First-principles data

FePt2Ni (space group P4/mmm), Cd substituting for Fe, 1 in 8; HSE; substitution energy E_sub 0.49 eV